Computed values

compound; system; theory; remark; log10(rate on oxidised Ru / rate on SiO2) at 150 °C; log10(rate on oxidised Ru / rate on SiO2) at 250 °C
Ru(0001) covered by a disordered RuO2 film with 3.8 OH per nm², modelling ruthenium's native oxide, compared with amorphous SiO2 at 4.1 OH per nm²; initial uptake of dimethylbis(methylcyclopentadienyl)hafnium with no inhibitor, precursor partial pressure 10 Pa; transition-state theory on rev-vdW-DF2//r2SCAN+rVV10 (no better than guessing on published processes); "this method missed its lab check on sticking probabilities; first steps on ideal surfaces, not a film's selectivity; one patch of a glass that a learned potential made; the slab has a lower form; this approach missed its lab check on selectivity; uptake on oxidised Ru may be too high"; 1.4; 2.3